Computed values

* ZnSe: r²SCAN orientationally averaged static dielectric constant ε(0) 9.5, average polar optical phonon energy ħω_po 31 meV, mean phonon energy 19 meV [experimental value: static permittivity = 9.1 (clamped)]
* Al5P3Se3 (Pmm2): r²SCAN orientationally averaged static dielectric constant ε(0) 8.8, average polar optical phonon energy ħω_po 45 meV, mean phonon energy 33 meV